Relaxed structures from a DFT study of the etch step CF3I(g) → CF3 (on 1 In) + I (on 1 As) (CF3I breaking its C-I bond) on bare InAs(110)

They can include metastable forms and reference structures, such as a clean host or a free molecule. Learned potentials proposed many of the starting structures, and made any amorphous part.

A slab (As30CF3IIn30), relaxed in r2SCAN+rVV10 with the first 24 atoms held:
65
Lattice="12.9027 0 0 0 12.1648 0 0 0 27.5" pbc="T T F"
As 2.15 1.718 6.001
As 6.451 1.719 6
As 10.752 1.718 6.001
As 2.151 7.801 6
As 6.451 7.801 6
As 10.752 7.801 6
In 0 0.429 6.723
In 4.301 0.43 6.723
In 8.601 0.43 6.723
In 0 6.512 6.723
In 4.301 6.512 6.723
In 8.602 6.512 6.723
In 2.15 3.001 8.326
In 6.451 3 8.326
In 10.753 3.001 8.326
In 2.151 9.083 8.326
In 6.451 9.083 8.326
In 10.752 9.083 8.326
As 0 4.536 8.421
As 4.301 4.535 8.42
As 8.602 4.535 8.42
As 0 10.617 8.421
As 4.301 10.618 8.421
As 8.602 10.618 8.421
As 2.148 7.613 10.547
In 4.307 0.012 10.554
As 2.151 1.554 10.564
As 6.459 1.553 10.565
As 10.758 1.55 10.565
In 4.308 6.073 10.565
In 8.594 6.068 10.57
In 12.891 6.078 10.564
As 6.452 7.629 10.564
As 10.742 7.628 10.563
In 0.004 12.162 10.567
In 8.605 12.163 10.566
As 0.005 4.545 12.713
As 4.307 4.524 12.707
As 8.588 4.513 12.71
In 2.167 9.096 12.747
As 0.006 10.62 12.714
As 4.307 10.624 12.673
As 8.602 10.622 12.712
In 2.151 2.995 12.809
In 6.436 2.959 12.833
In 10.753 3.003 12.803
In 6.452 9.089 12.796
In 10.754 9.094 12.789
In 8.581 0.425 14.424
In 12.894 0.439 14.411
In 4.358 6.504 14.391
In 8.62 6.5 14.386
In 12.882 6.53 14.399
In 4.25 0.316 14.505
As 2.135 1.73 15.124
As 10.737 1.718 15.126
As 2.185 7.789 15.064
As 6.487 7.807 15.127
As 10.749 7.821 15.127
As 6.411 1.67 15.151
I 3.618 10.233 16.884
F 5.991 11.581 18.007
F 4.251 0.698 18.081
C 4.682 11.614 18.244
F 4.468 11.249 19.504

A slab (As30CF3IIn30), relaxed in r2SCAN+rVV10 with the first 24 atoms held:
65
Lattice="12.9027 0 0 0 12.1648 0 0 0 27.5" pbc="T T F"
As 2.15 1.718 6.001
As 6.451 1.719 6
As 10.752 1.718 6.001
As 2.151 7.801 6
As 6.451 7.801 6
As 10.752 7.801 6
In 0 0.429 6.723
In 4.301 0.43 6.723
In 8.601 0.43 6.723
In 0 6.512 6.723
In 4.301 6.512 6.723
In 8.602 6.512 6.723
In 2.15 3.001 8.326
In 6.451 3 8.326
In 10.753 3.001 8.326
In 2.151 9.083 8.326
In 6.451 9.083 8.326
In 10.752 9.083 8.326
As 0 4.536 8.421
As 4.301 4.535 8.42
As 8.602 4.535 8.42
As 0 10.617 8.421
As 4.301 10.618 8.421
As 8.602 10.618 8.421
As 2.151 1.547 10.562
As 6.453 1.539 10.556
As 10.755 1.544 10.561
In 4.301 6.08 10.564
In 8.603 6.084 10.56
In 12.901 6.082 10.562
As 2.151 7.631 10.562
As 6.451 7.633 10.566
As 10.752 7.636 10.563
In 0.003 12.158 10.566
In 4.298 12.159 10.565
In 8.605 12.156 10.567
As 0.001 4.538 12.703
As 4.295 4.533 12.706
As 8.606 4.529 12.695
As 0.005 10.618 12.713
As 4.305 10.621 12.703
As 8.601 10.618 12.717
In 2.144 2.996 12.8
In 6.448 3.008 12.772
In 10.758 3 12.792
In 2.158 9.085 12.796
In 6.45 9.083 12.807
In 10.755 9.088 12.801
In 0 0.433 14.407
In 4.276 0.399 14.443
In 8.603 0.442 14.401
In 0.003 6.516 14.397
In 4.306 6.509 14.404
In 8.612 6.503 14.391
As 2.14 1.734 15.128
As 6.452 1.739 15.106
As 10.754 1.726 15.124
As 2.156 7.8 15.121
As 6.464 7.785 15.124
As 10.754 7.799 15.123
I 5.24 11.271 17.191
F 4.442 8.56 18.022
F 2.788 9.948 18.101
C 4.082 9.794 18.344
F 4.304 9.982 19.641
